Q: What does LAK on r2SCAN geometries give for an O atom (bonded to 1 In and 3 Zn; 3.02 Å from the defect) at an O vacancy holding one H (charge -1; as H on metal; the missing O was bonded to 1 In, 1 Ga and 2 Zn; nearest metals In at 2.0 Å, Zn at 2.0 Å, Zn at 2.1 Å, Ga at 2.2 Å and Zn at 3.4 Å) in non-crystalline In–Ga–Zn oxide with [In]:[Ga]:[Zn] = 1:1:2 (remark: such values missed their lab check; a learned potential made the glass; metals trap two of the electrons, and in HSE06 such forms are almost never as stable as charge +1)?
A: The ¹⁷O quadrupolar coupling constant C_Q is 3.82 MHz.

Q: What does LAK on r2SCAN geometries give for an O atom (of a hydroxyl; neighbours Zn at 1.98 Å (which has 4 O), In at 2.17 Å (6 O), Zn at 2.19 Å (5 O); H at 1.013 Å; 1.01 Å from the defect) at interstitial H (charge +1; as a hydroxyl; nearest metals Zn at 2.4 Å, Zn at 2.5 Å, In at 2.5 Å, Ga at 2.7 Å and In at 2.7 Å) in non-crystalline In–Ga–Zn oxide with [In]:[Ga]:[Zn] = 2:1:3 (remark: such values missed their lab check; a learned potential made the glass; includes a lasting rearrangement of the glass)?
A: The ¹⁷O quadrupolar coupling constant C_Q is 4.62 MHz and the EFG asymmetry parameter η is 0.22.

Task: estimate the DFT (r2SCAN) result for an O atom (bonded to 3 Ga at 1.87 to 1.92 Å) (the lower in coupling of 2 such) in amorphous ternary oxide containing gallium and zinc in a mole ratio of 2 to 1 (defect-free, quenched sample 7) (remark: such values missed their lab check; a learned potential made the glass).
Answer: ¹⁷O quadrupolar coupling constant C_Q 5.50 MHz and EFG asymmetry parameter η 0.45

Task: estimate the DFT (r2SCAN) result for an O atom (bonded to 3 In and 1 Zn; 3.17 Å from the defect) at an O vacancy holding one H (charge +1; as H on metal; the missing O was bonded to 3 In; nearest metals In at 2.0 Å, In at 2.3 Å, In at 2.4 Å, In at 3.1 Å and In at 3.2 Å) in amorphous ternary oxide containing indium and zinc in a mole ratio of 2 to 1 (remark: such values missed their lab check; a learned potential made the glass; the structure isn't a minimum in HSE06).
Answer: ¹⁷O quadrupolar coupling constant C_Q -2.17 MHz and EFG asymmetry parameter η 0.41